| crystal | symmetry | case | functional | remark | result |
|---|---|---|---|---|---|
| NaNiAsO4 | R-3 | Sn substituting for As, 1 in 6 | TM | - | cell spin magnetic moment 11 μ_B; maximum site-projected spin moment 1.635 μ_B |
| tetragonal CdCu2O4 | I41/a, #88 | point defect N_O, 1 in every 16 substituted | r2SCAN | - | cell spin magnetic moment 1 μ_B; maximum site-projected spin moment 0.656 μ_B |
| alpha-PbO2-type stannic oxide | - | point defect Lu_Sn, Lu doping level: 12.5% | r2SCAN | - | cell spin magnetic moment 1 μ_B; maximum site-projected spin moment 0.177 μ_B |
| cubic FeIr3 | Pm-3m, #221 | point defect In_Ir, 1 in every 24 substituted | r2SCAN | doubtful | cell spin magnetic moment 30.02 μ_B |
| trigonal AsO6PbV | P312, #149 | point defect Li_i⁰, 27 atoms/cell | MGGAC | - | cell spin magnetic moment 0.985 μ_B; maximum site-projected spin moment 0.371 μ_B |
| monoclinic HfO4Zn2 | C2/m, #12 | point defect N_O (3-fold site), 1 in every 20 substituted | PBEsol | - | cell spin magnetic moment 1 μ_B; maximum site-projected spin moment 0.555 μ_B |
| La2Cu9Mn3P7 | P-6 | Te substituting for P (next to 3 Cu and 6 Mn), 1 in 14 | HISS | not the ground state | cell spin magnetic moment 29.13 μ_B; maximum site-projected spin moment 4.413 μ_B |
| orthorhombic Ag2BiO3 | Pnn2, #34 | point defect Zn_Ag (3-fold site), 1 in every 8 substituted | r2SCAN | - | cell spin magnetic moment 1 μ_B; maximum site-projected spin moment 0.172 μ_B |